Calculated properties

| compound | space group | functional | remark | bulk modulus B0 [GPa] |
|---|---|---|---|---|
| Na4BaBi2 | R-3m | SG4 | - | 21 |
| VIr7 | Fm-3m | HSE06 | - | 383 |
| Mo3AlGa2Sb3 | Fmm2 | MACE-MPA-0 (machine-learned potential) | - | 142 |
| ordered HgS0.6Te0.4 | R3m | Stillinger-Weber (force field) | - | 53 |
| Rb6OTe2 | P-3m1 | SevenNet-l3i5 (machine-learned potential) | - | 16 |
| Ta3Nb2Au | P4/mmm | SevenNet-l3i5 (machine-learned potential) | doubtful: it relaxed to a cell whose proportions differ from the given one's by over 8% | 189 |
| ScPtPd2 | P4/mmm | HSE06 | - | 171 |
| Ba2NiAgN | P4/mmm | HSE06 | - | 54 |
| LaMnAs | P4/nmm | HSE06+D3(BJ) | doubtful | 78 |
| ordered Mg0.5Hg1.5La | P4/mmm | PBEsol | - | 54 |
| In4Ga3P3As4 | R3m | PBEsol | - | 65 |
| NaCuS | P6_3/mmc | PBEsol | - | 52 |